Calculations on W4SSe7 in Pm, #6 with PBE+D3(BJ) yield a V/N of 19.6 A^3/atom. Calculations on Nb2Ta2ZrN5 in R3m, #160 with PET-OMat-S (machine-learned potential) yield a lowest optical phonon frequency at Γ (imaginary shown as negative) of 74.92 cm^-1. Calculations on Hg2TeS in Cm, #8 with B3LYP yield a calculated Eg of 0.58 eV. With r2SCAN, we obtain for CuSrSb in P63/mmc, #194 (under uniaxial strain of +2% in the [0001] direction) an average transverse strain of -0.308 %.